Computed values

Formula; Case; Functional; Remark; ΔE_B(Ga 1s, initial state) with respect to the pristine-film Ga average [eV]; Defect-induced initial-state shift in the Ga 1s binding energy of the same atom [eV]
amorphous InGaZnO4 of low density (5.24 g/cm³); "Ga atom (bonded to 4 O; 3.75 Å from the defect) at interstitial H (charge -1; as H on metal; nearest metals In at 1.9 Å, In at 2.1 Å, Ga at 3.1 Å, Ga at 3.1 Å and Zn at 3.4 Å)"; r2SCAN; "not checked against measurements; a learned potential made the glass; usually not the lowest form at this charge; without the cell's charged background, about 0.2 eV higher per unit of positive charge; with the core hole its sign may differ"; 0.23; 0.06